Simulation summary

r2SCAN, static, by perturbation theory run on orthorhombic S4SnSr2 [Ama2] finished: zero-frequency second-order non-linear optical coefficient d of the powder = 10.09 pm/V, static second-harmonic d coefficient for like polarizations in the most favorable direction = 15.83 pm/V
r2SCAN, static, by perturbation theory run on orthorhombic O4RbVZn [Pna21] finished: zero-frequency second-order non-linear optical coefficient d of the powder = 2.35 pm/V, static second-harmonic d coefficient for like polarizations in the most favorable direction = 3.51 pm/V
r2SCAN, static, by perturbation theory run on hexagonal AgBO4Ti [P63] finished: zero-frequency second-order non-linear optical coefficient d of the powder = 12.41 pm/V, static second-harmonic d coefficient for like polarizations in the most favorable direction = 18.71 pm/V
r2SCAN, static, by perturbation theory run on triclinic B2BiHO5 [P1] finished: zero-frequency second-order non-linear optical coefficient d of the powder = 3.75 pm/V, maximum static SHG coefficient for parallel polarizations = 5.95 pm/V
r2SCAN, static, by perturbation theory run on 2H-AlP finished: zero-frequency second-order non-linear optical coefficient d of the powder = 8.13 pm/V, static second-harmonic d coefficient for like polarizations in the most favorable direction = 15.95 pm/V
r2SCAN, static, by perturbation theory run on Y2AlTaO7 [P21] finished: zero-frequency second-order non-linear optical coefficient d of the powder = 0.82 pm/V, static second-harmonic d coefficient for like polarizations in the most favorable direction = 1.52 pm/V
r2SCAN, static, by perturbation theory run on monoclinic HMoNbO6 [Pc] finished: zero-frequency second-order non-linear optical coefficient d of the powder = 19.06 pm/V, static second-harmonic d coefficient for like polarizations in the most favorable direction = 35.97 pm/V
r2SCAN, static, by perturbation theory run on Li6TiSi2O9 [Cmc21] finished: zero-frequency second-order non-linear optical coefficient d of the powder = 1.09 pm/V, static second-harmonic d coefficient for like polarizations in the most favorable direction = 2.67 pm/V